DFT results

## I8BrCl3 [P1]
mTASK results
calculated band gap E_g: 2.17 eV

## K2PbHfTe4 [P2/m, no. 10], at p = 0.5 GPa
hybrid DFT (HSE06) results
calculated band gap E_g: 0.87 eV

## Nb3C2As [P63/mmc]
hybrid DFT (HSE06) results
calculated band gap E_g: 0.00 eV

## Ta3Tl [P4/mmm, no. 123], at p = 1.5 GPa
r2SCAN+rVV10+SOC results
calculated band gap E_g: 0.00 eV

## BaZn2AgGe [I4mm], on the lattice of BaMg2AgGe
vdW-DF-C09 results
calculated band gap E_g: 0.00 eV

## ordered AlP0.6As0.4 [R3m, no. 160]
hybrid DFT (HSE06) results
calculated band gap E_g: 2.06 eV

## CdZn5Te6 [P3m1, no. 156]
r2SCANh results
calculated band gap E_g: 2.01 eV

## TiCo2Al2 [I4/mmm, no. 139], at p = 4 GPa
hybrid DFT (HSE06) results
remark: doubtful: it relaxed to a cell whose proportions differ from the given one's by over 8%
calculated band gap E_g: 0.00 eV

## ScAg3As2O8 [C2/m, no. 12], uniaxial strain ε = +1% along [010]
hybrid DFT (HSE06) results
calculated band gap E_g: 2.64 eV

## ordered Cs0.5Rb0.5Te [Pmc2_1, no. 26]
WC results
calculated band gap E_g: 0.88 eV

## cesium lead bromide [R-3c, no. 167]
GW (G0W0 from r2SCAN) results
calculated band gap E_g: 3.40 eV

## CsMg4PAs2 [P4/mmm, no. 123]
DD-PBE0 results
calculated band gap E_g: 2.16 eV

## Ti3MoNi2 [P4/mmm, no. 123]
MS-B86bl results
calculated band gap E_g: 0.00 eV

## arsenic(III) sulfide [Pnma, no. 62]
DSH results
calculated band gap E_g: 1.77 eV
expt.: As2S3 (amorphous): optical gap = 2.27 eV

## Ti4GaSnN2 [P-6m2, no. 187], using the Zr4GaSnN2 cell parameters
DFT (PBEsol) results
calculated band gap E_g: 0.00 eV

## SrAg2Te2 [I4/mmm]
hybrid DFT (HSE06) results
calculated band gap E_g: 1.31 eV

## ordered In0.6Ga0.4As [I-4m2, no. 119]
WC results
calculated band gap E_g: 0.00 eV

## ordered Sc0.625Ga0.375N [R-3m, no. 166], using the Sc5Al3N8 cell parameters
r2SCAN0 results
calculated band gap E_g: 2.94 eV

## AlB2P2Sb [P3m1, no. 156]
DFT (PBEsol) results
calculated band gap E_g: 0.23 eV

## SrCa2CuN [P4/mmm, no. 123]
MN12-L results
calculated band gap E_g: 0.00 eV

## PtCd2 [Cmcm]
HISS results
calculated band gap E_g: 0.00 eV

## NbCr3 [Immm, no. 71], using the VCr3 cell parameters
hybrid DFT (HSE06) results
calculated band gap E_g: 0.00 eV

## Sr3AlO [Pm-3m, no. 221], using the Sr3InO cell parameters
TM results
calculated band gap E_g: 0.00 eV

## AlGaS5 [I-4, no. 82]
DFT (r2SCAN) results
calculated band gap E_g: 2.27 eV